Relaxed structures from a DFT study of one Cs atom on free-standing monolayer 1T-HfSe2 with one Se vacancy in the upper face

They can include metastable forms and reference structures, such as a clean host or a free molecule. Learned potentials proposed many of the starting structures, and made any amorphous part.

A slab (CsHf16Se31, net moment 1 μB), relaxed in r2SCAN+rVV10:
48
Lattice="15.019 0 0 -7.5095 13.0068 0 0 0 17" pbc="T T F"
Se 3.92 2.264 5.543
Se 11.094 2.264 5.525
Se 7.508 8.478 5.528
Se 0.005 2.098 5.724
Se 7.493 2.196 5.723
Se -1.891 5.42 5.685
Se 1.891 5.405 5.668
Se 5.65 5.391 5.711
Se 9.359 5.403 5.71
Se 3.759 8.639 5.671
Se -3.764 8.658 5.694
Se -0.004 8.666 5.657
Se -1.886 11.947 5.671
Se 1.855 11.943 5.661
Se -5.691 11.964 5.723
Se 5.698 11.963 5.708
Hf 2.166 1.26 6.981
Hf 12.864 1.271 6.952
Hf 7.527 10.508 6.957
Hf 3.722 10.821 7.133
Hf 0.003 4.355 7.222
Hf -1.87 7.593 7.222
Hf 1.864 7.554 7.206
Hf -3.738 10.831 7.221
Hf -0.035 10.844 7.199
Hf 5.696 1.084 7.304
Hf 9.295 1.095 7.269
Hf 7.502 4.333 7.348
Hf 3.788 4.397 7.3
Hf 11.229 4.411 7.281
Hf 5.594 7.499 7.269
Hf 9.429 7.519 7.282
Se 3.674 0.036 8.736
Se 11.347 0.03 8.703
Se 1.866 3.169 8.745
Se 13.148 3.162 8.735
Se 5.695 9.818 8.712
Se 9.311 9.812 8.736
Se 9.4 3.241 8.85
Se 0.002 6.492 8.795
Se 7.506 6.525 8.844
Se -1.887 9.77 8.801
Se 1.886 9.766 8.772
Se 5.624 3.25 8.876
Se -3.74 6.518 8.883
Se 3.741 6.535 8.885
Se 0.014 12.99 8.884
Cs 3.74 10.837 11.475

A slab (CsHf16Se31, net moment 1 μB), relaxed in r2SCAN+rVV10:
48
Lattice="15.019 0 0 -7.5095 13.0068 0 0 0 17" pbc="T T F"
Se 3.964 2.289 6.068
Se 11.05 2.29 6.064
Se 7.508 8.43 6.069
Se -0.002 2.116 6.21
Se -1.905 5.425 6.238
Se 1.906 5.428 6.247
Se -5.678 11.949 6.208
Se -1.856 11.949 6.25
Se 1.858 11.944 6.239
Se 5.674 11.949 6.208
Se 7.51 2.204 6.309
Se 5.67 5.396 6.289
Se 9.352 5.399 6.303
Se -3.767 8.638 6.254
Se 3.761 8.639 6.253
Se 0.002 8.668 6.253
Hf 2.163 1.261 7.422
Hf 12.849 1.255 7.414
Hf 7.501 10.504 7.424
Hf 0 4.375 7.754
Hf -1.876 7.588 7.801
Hf 1.879 7.585 7.806
Hf -3.719 10.819 7.752
Hf 0 10.835 7.802
Hf 3.72 10.82 7.754
Hf 5.705 1.09 7.86
Hf 9.312 1.087 7.858
Hf 7.506 4.336 7.946
Hf 3.8 4.402 7.853
Hf 11.223 4.4 7.855
Hf 5.596 7.512 7.854
Hf 9.417 7.518 7.858
Se 3.617 0.037 9.247
Se 11.396 0.041 9.247
Se 13.172 3.118 9.249
Se 9.287 9.858 9.249
Se 1.838 3.118 9.262
Se 5.728 9.858 9.262
Se 5.602 3.24 9.439
Se 9.41 3.24 9.445
Se -0.004 6.473 9.361
Se 7.506 6.536 9.433
Se -1.908 9.774 9.374
Se 1.902 9.775 9.365
Se -3.751 6.515 9.453
Se 3.734 6.519 9.454
Se -0.006 13.001 9.454
Cs 15.011 0.009 10.936

A slab (CsHf16Se31, net moment 1 μB), relaxed in r2SCAN+rVV10:
48
Lattice="15.019 0 0 -7.5095 13.0068 0 0 0 17" pbc="T T F"
Cs -7.501 13.003 5.54
Se 3.912 2.258 8.113
Se 11.104 2.26 8.105
Se 7.51 8.49 8.112
Se -1.885 5.42 8.245
Se 0.003 8.67 8.227
Se 1.874 11.929 8.244
Se -0.001 2.106 8.335
Se 7.509 2.187 8.282
Se 1.887 5.421 8.255
Se 5.652 5.408 8.267
Se 9.37 5.411 8.284
Se -3.763 8.663 8.26
Se 3.758 8.662 8.254
Se -1.874 11.935 8.261
Se -5.692 11.958 8.339
Se 5.685 11.955 8.335
Hf 2.185 1.275 9.6
Hf 12.826 1.265 9.585
Hf 7.496 10.477 9.599
Hf 0.001 4.398 9.82
Hf -1.869 7.59 9.795
Hf 1.871 7.592 9.796
Hf -3.696 10.805 9.821
Hf 0.003 10.831 9.795
Hf 3.702 10.807 9.819
Hf 5.716 1.079 9.867
Hf 9.301 1.073 9.863
Hf 7.51 4.336 9.906
Hf 3.793 4.42 9.861
Hf 11.231 4.415 9.864
Hf 5.578 7.513 9.861
Hf 9.433 7.518 9.868
Se 3.685 0.027 11.313
Se 11.325 0.031 11.312
Se 1.861 3.187 11.328
Se 13.145 3.183 11.311
Se 5.68 9.801 11.328
Se 9.329 9.801 11.312
Se 9.392 3.249 11.419
Se 5.619 3.25 11.409
Se -0.005 6.507 11.38
Se 7.504 6.516 11.41
Se -1.881 9.757 11.393
Se 1.871 9.757 11.379
Se -3.743 6.518 11.459
Se 3.724 6.521 11.459
Se -0.007 12.988 11.46
